LaAu2Ga2Sn [P-3m1], 197Au Mössbauer effect; DFT (r2SCAN); quadrupole splitting (QS) at the Au site 1.41 mm/s; EFG Vzz (Au) 13.3 ×10²¹ V/m²; ηQ(Au) 0.00
CsPbF3(110)/hexagonal BN(0001) heterojunction; r2SCAN+rVV10 with HSE06 band edges; CBO (CsPbF3 − BN) -1.03 eV
La3Mg3IrPd2 [P-62m]; DFT (r2SCAN); EFG Vzz (Ir) 3.69 ×10²¹ V/m²; ηQ(Ir) 0.00; size of the Ir NMR quadrupolar coupling CQ 72.7 MHz; highest Ir NQR frequency 36.4 MHz
Cu2HfSe3 [C2/m]; r2SCAN+SOC (remark: The undoped crystal's own electrons and holes change the coefficient by 10 μV/K or more up to 10¹⁸ per cm³ at 600 K and up to 10¹⁹ at 900 K, and the second set's often at heavier doping and lower temperature too. Those values, of which some even have their sign reversed, hang on the gap, and on giving electrons and holes the same relaxation time. r2SCAN usually makes a gap too narrow); intrinsic conductivity per unit relaxation time (σ/τ) at T = 300 K 2.5e-06 ×10¹⁸ per Ω m s
Cu2CdGeSe3S [Cm], antimony atom occupying a germanium lattice site (SbGe); hybrid DFT (HSE06); (+1/0) defect level above the top of the valence band 0.78 eV; donor ionization energy (+1/0) 0.24 eV
ordered Ge0.5Si0.5O2 [P3_121], vanadium atom occupying a germanium lattice site, defect formation energy minimized over growth conditions; r2SCAN with HSE06 band edges; formation energy ΔEf with the Fermi level at the center of the bandgap 0.42 eV
kawazulite (Bi2Te2Se), CB electrons; r2SCAN+SOC (remark: The undoped crystal's own electrons and holes change the coefficient by 10 μV/K or more up to 10¹⁸ per cm³ at 300 K, up to 10¹⁹ at 600 K and up to 10²⁰ at 900 K, and the second set's often at heavier doping and lower temperature too. Those values hang on the gap, and on giving electrons and holes the same relaxation time. r2SCAN usually makes a gap too narrow. HSE06 gives these bands a gap of 0.27 eV); thermopower at 900 K for a doping level of 1e+18 cm⁻³ -16 uV/K
Sr2Pd4AuGa3 [P-4m2]; DFT (r2SCAN); size of the Au NMR quadrupolar coupling CQ 81.6 MHz; highest Au NQR frequency 40.8 MHz
Ti2AuZn [P4/mmm]; DFT (r2SCAN); size of the Au NMR quadrupolar coupling CQ 330 MHz; highest Au NQR frequency 165 MHz
Ba2RhPt4Sb3 [P-4m2]; r2SCAN+SOC; Rh orbital moment for magnetization along the c axis 0.116 Bohr magnetons; orbital moment of Rh for a-axis magnetisation 0.132 Bohr magnetons
Mg2IrGe2 [P4/mbm]; DFT (r2SCAN); ηQ(Mg) 0.31; EFG Vzz (Ir) 29.6 ×10²¹ V/m²; ηQ(Ir) 0.00
InAs(100) on a MgGeAs2(001) substrate; r2SCAN+rVV10; ideal work of separation 1.76 J m⁻²; interfacial dipole shift 0.04 eV